Ga4MgS7 (Pmn21) was studied in r2SCAN meta-GGA, where its elastic constant C11 equals 73.9 GPa, its elastic constant C12 equals 14.4 GPa, its elastic constant C13 equals 12.4 GPa, its elastic constant C22 equals 67.3 GPa, its elastic constant C23 equals 1.7 GPa and its elastic constant C33 equals 62.0 GPa. Within r2SCAN meta-GGA, Pt9Ti2Y (P4/mmm) is found to have an elastic constant C11 of 327 GPa, an elastic constant C12 of 182 GPa, an elastic constant C13 of 178 GPa, an elastic constant C33 of 327 GPa, an elastic constant C44 of 121 GPa and an elastic constant C66 of 128 GPa. Cu3Y2Ca (P4/mmm) was studied in r2SCAN meta-GGA, where its elastic constant C11 equals 102 GPa, its elastic constant C12 equals 38.9 GPa, its elastic constant C13 equals 38.4 GPa, its elastic constant C33 equals 103 GPa, its elastic constant C44 equals 28.0 GPa and its elastic constant C66 equals 36.6 GPa. La3SbO7 (P-1) was studied in r2SCAN meta-GGA, where its elastic constant C44 equals 62.4 GPa, its elastic constant C55 equals 78.9 GPa, its elastic constant C66 equals 58.1 GPa, its elastic constant C14 equals 3.8 GPa, its elastic constant C15 equals -0.9 GPa and its elastic constant C16 equals 0.5 GPa. Within r2SCAN meta-GGA, Al6MoHf (P4/mmm) is found to have an elastic constant C11 of 222 GPa, an elastic constant C12 of 122 GPa, an elastic constant C13 of 56.6 GPa, an elastic constant C33 of 269 GPa, an elastic constant C44 of 109 GPa and an elastic constant C66 of 146 GPa. SnAuV6 (Pm-3) was studied in r2SCAN meta-GGA, where its elastic constant C11 equals 257 GPa, its elastic constant C12 equals 69.4 GPa and its elastic constant C44 equals 60.4 GPa. MnV2B2 (Immm) was studied in r2SCAN meta-GGA, where its elastic constant C11 equals 367 GPa, its elastic constant C12 equals 133 GPa, its elastic constant C13 equals 133 GPa, its elastic constant C22 equals 507 GPa, its elastic constant C23 equals 54.1 GPa and its elastic constant C33 equals 455 GPa. FeSeO4F (P-1) was studied in r2SCAN+U, where its elastic constant C11 equals 111 GPa, its elastic constant C12 equals 19.9 GPa, its elastic constant C13 equals 36.0 GPa, its elastic constant C22 equals 86.7 GPa, its elastic constant C23 equals 26.7 GPa and its elastic constant C33 equals 123 GPa. Within r2SCAN meta-GGA, Zn11AgHf (C2/m) is found to have an elastic constant C46 of -0.9 GPa. Pt3MnY2Ge4 (P-4m2) was studied in r2SCAN meta-GGA, where its elastic constant C11 equals 172 GPa, its elastic constant C12 equals 87.6 GPa, its elastic constant C13 equals 120 GPa, its elastic constant C33 equals 187 GPa, its elastic constant C44 equals 51.0 GPa and its elastic constant C66 equals 55.4 GPa. Within r2SCAN meta-GGA, Tl2Au (I4/mcm) is found to have an elastic constant C11 of 52.2 GPa, an elastic constant C12 of 41.5 GPa, an elastic constant C13 of 37.6 GPa, an elastic constant C33 of 77.8 GPa, an elastic constant C44 of 6.1 GPa and an elastic constant C66 of 6.8 GPa. Sn2RhCa2 (C2/m) was studied in r2SCAN meta-GGA, where its elastic constant C44 equals 29.8 GPa, its elastic constant C55 equals 27.7 GPa, its elastic constant C66 equals 22.0 GPa, its elastic constant C15 equals 1.0 GPa, its elastic constant C25 equals 6.3 GPa and its elastic constant C35 equals -1.4 GPa. In3Mg2Ca3 (Immm) was studied in r2SCAN meta-GGA, where its elastic constant C44 equals 36.0 GPa, its elastic constant C55 equals 36.7 GPa and its elastic constant C66 equals 25.9 GPa. Within r2SCAN+rVV10, C22H28CoN2O10 (P-1) is found to have an elastic constant C44 of 8.1 GPa, an elastic constant C55 of 5.6 GPa, an elastic constant C66 of 6.5 GPa, an elastic constant C14 of 0.7 GPa, an elastic constant C15 of 1.7 GPa and an elastic constant C16 of 1.8 GPa. Within r2SCAN meta-GGA, AuAgPd6 (C2/m) is found to have an elastic constant C46 of -1.0 GPa. Within r2SCAN meta-GGA, Au2Cu2Mn (C2/m) is found to have an elastic constant C46 of 1.0 GPa. IrK3Rb2O6 (C2/m) was studied in r2SCAN meta-GGA, where its elastic constant C11 equals 77.3 GPa, its elastic constant C12 equals 31.1 GPa, its elastic constant C13 equals 24.0 GPa, its elastic constant C22 equals 62.0 GPa, its elastic constant C23 equals 7.6 GPa and its elastic constant C33 equals 72.5 GPa. SnIr4Mg3 (Pmmm) was studied in r2SCAN meta-GGA, where its elastic constant C11 equals 275 GPa, its elastic constant C12 equals 126 GPa, its elastic constant C13 equals 126 GPa, its elastic constant C22 equals 316 GPa, its elastic constant C23 equals 82.7 GPa and its elastic constant C33 equals 309 GPa. Na2MoO6Se (P213) was studied in r2SCAN meta-GGA, where its elastic constant C11 equals 71.1 GPa, its elastic constant C12 equals 34.9 GPa and its elastic constant C44 equals 30.8 GPa. Within r2SCAN meta-GGA, Y(HSO4)3·H2O (P-1) is found to have an elastic constant C11 of 75.8 GPa, an elastic constant C12 of 11.8 GPa, an elastic constant C13 of 27.7 GPa, an elastic constant C22 of 41.7 GPa, an elastic constant C23 of 10.8 GPa and an elastic constant C33 of 62.1 GPa. Within r2SCAN meta-GGA, Fe2V4Zr3 (P-1) is found to have an elastic constant C44 of 49.3 GPa, an elastic constant C55 of 45.9 GPa, an elastic constant C66 of 36.3 GPa, an elastic constant C14 of -6.2 GPa, an elastic constant C15 of 10.6 GPa and an elastic constant C16 of -12.3 GPa. BaIrO5 (P-1) was studied in r2SCAN meta-GGA, where its elastic constant C44 equals 38.1 GPa, its elastic constant C55 equals 28.0 GPa, its elastic constant C66 equals 33.5 GPa, its elastic constant C14 equals -1.1 GPa, its elastic constant C15 equals 1.8 GPa and its elastic constant C16 equals 0.0 GPa. Within r2SCAN meta-GGA, Ag2SrSiSe2S2 (C2) is found to have an elastic constant C11 of 72.8 GPa, an elastic constant C12 of 31.2 GPa, an elastic constant C13 of 38.5 GPa, an elastic constant C22 of 56.3 GPa, an elastic constant C23 of 34.6 GPa and an elastic constant C33 of 79.5 GPa. Within r2SCAN meta-GGA, KLiPO3F·H2O (P21/c) is found to have an elastic constant C44 of 20.8 GPa, an elastic constant C55 of 12.6 GPa, an elastic constant C66 of 8.8 GPa, an elastic constant C15 of -2.1 GPa, an elastic constant C25 of 2.5 GPa and an elastic constant C35 of 6.4 GPa.